| Formula | Symmetry | Method | Result |
|---|---|---|---|
| Li2 Mg1 Se4 Sn1 | P2/m | r2SCAN meta-GGA | lowest optical phonon at the zone centre (negative if imaginary) 63.75 cm⁻¹ |
| CoSi | Pnma | r2SCAN meta-GGA | density of states within about 0.2 eV of the Fermi level 0.480 states/eV per atom |